Computed values

At the HISS level, the CuHf2Si4(001) surface [Cmcm] (5.5 Å slab) (remark: doubtful) shows a DOS near EF (about ±0.2 eV) of 0.423 states/eV per atom.

According to DFT (PBEsol), the Mo2NbW(110) surface [F-43m] (4.5 Å slab) has a DOS near EF (about ±0.2 eV) of 1.057 states/eV per atom.

According to HSE06 hybrid DFT, the Cu2SnTe3(100) surface [Imm2] (8.6 Å slab) has a DOS near EF (about ±0.2 eV) of 0.313 states/eV per atom.

According to r2SCAN+SOC, GaPt2Zr2 [C2/c] has a DOS near EF (about ±0.2 eV) of 0.731 states/eV per atom.

According to DFT-LDA, the NNp2Sb(11-20) surface [R-3m] (6.7 Å slab) has a DOS near EF (about ±0.2 eV) of 3.191 states/eV per atom and a spin polarization near EF of 79.89 %.

According to r2SCAN+rVV10, the Mo4NiTa5(110) surface [P4/mmm] (9.0 Å slab) has a DOS near EF (about ±0.2 eV) of 0.752 states/eV per atom.

According to HSE06 hybrid DFT, the Au2RhSr8(110) surface [C2/m] (7.6 Å slab) has a DOS near EF (about ±0.2 eV) of 0.509 states/eV per atom.

According to DFT (PBEsol), a (100)-cut slab of CoNi4Pt2 (film thickness ~8 Å, plane indexed on the ordered lattice, Pd replacing the outermost Pt atoms) has a DOS near EF (about ±0.2 eV) of 1.540 states/eV per atom, a spin polarization near EF of -74.60 % and a largest single-site spin moment (m_max) of 1.938 μB.

At the HSE06 hybrid DFT level, the GaNi2Sc3(101) surface [P4/mmm] (12.0 Å slab) shows a DOS near EF (about ±0.2 eV) of 0.398 states/eV per atom.

At the DFT (PBEsol) level, AsAuN2Ti4 [P-6m2] shows a DOS near EF (about ±0.2 eV) of 0.473 states/eV per atom, a Voigt–Reuss–Hill shear modulus of 83.36 GPa, a VRH Young's modulus of 218.6 GPa, an elastic stiffness constant C11 of 283.9 GPa, an elastic stiffness constant C12 of 139.5 GPa and an elastic stiffness constant C13 of 138.5 GPa.

According to TM, TiV [P4/nmm] has a DOS near EF (about ±0.2 eV) of 1.623 states/eV per atom and a ⟨vF⟩ of 2.813 10⁵ m/s.

According to vdW-DF-C09, the Fe(001) surface [Fm-3m] (3.4 Å slab) has a DOS near EF (about ±0.2 eV) of 0.865 states/eV per atom and a spin polarization near EF of -40.44 %.

At the DFT (PBEsol) level, a (11-20) film of SrAgCu (about 11 Å thick, with Pd for the outermost Ag) (remark: doubtful) shows a DOS near EF (about ±0.2 eV) of 0.351 states/eV per atom.

According to SG4, the GeLaNNi2(100) surface [Cmcm] (5.5 Å slab) has a DOS near EF (about ±0.2 eV) of 0.910 states/eV per atom.

At the DFT (PBEsol) level, the AlO4W(010) surface [Cmmm] (10.0 Å slab) shows a DOS near EF (about ±0.2 eV) of 0.372 states/eV per atom.

According to DFT (PBEsol), the GaMg3(111) surface [Pm-3m] (10.0 Å slab) (remark: doubtful) has a DOS near EF (about ±0.2 eV) of 0.346 states/eV per atom.